Crystal; Case; Theory; Distance between the tin and silicon atoms [Å]; Sn–Cl distance (center to ligand) [Å]; Cl–Sn–Cl interatomic angle [deg]; Smallest Cl–Sn–Si valence angle [deg]; Maximum Cl–Sn–Si valence angle [deg]
gaseous Sn(SiMe3)Cl3⁺; doublet, cation of: trichloro(trimethylsilyl)tin; ωB97X-D3(BJ); 2.809; 2.265; 114; 104; 105